First-principles data

| formula | case | method | remark | electrostatic potential step at s = 4.73 Å (vacuum above minus below) [V] |
|---|---|---|---|---|
| monolayer of AlInSe3 adopting the α-In2Se3 structure, layer sequence Se–In–Se–Al–Se from top to bottom | the polar form is the one with its fourfold metal below, uniform polarization reversal at fixed lattice, starting with the fourfold metal below and sixfold above, s is the path length over all atoms | r2SCAN+rVV10 | not checked against measurements | 1.55 |